Calculated properties

[r2SCAN meta-GGA] Si (Fd-3m), ordered substitutional alloy with As occupying 1/16 of the Si sites, charge-neutral Si15As cell with F-43m symmetry, sheared on the (111) plane in the [11-2] direction, remaining stresses relaxed to zero: true shear stress (at 38.5% shear strain) = 8.69 GPa, true shear stress (at 42% shear strain) = 8.65 GPa, true shear stress (at 45.5% shear strain) = 8.63 GPa, true shear stress (at 49% shear strain) = 7.79 GPa
[DFT (PBEsol)] AlN (P63mc), wurtzite phase, sheared on the (0001) plane in the [1-100] direction at a fixed pressure of −2 GPa, remaining stresses relaxed, stress and strain measured from the hydrostatically loaded crystal: true shear stress (at 21% shear strain) = 17.5 GPa, true shear stress (at 24.5% shear strain) = 18.6 GPa, true shear stress (at 28% shear strain) = 19.2 GPa, true shear stress (at 31.5% shear strain) = 18.9 GPa, true shear stress (at 35% shear strain) = 16.8 GPa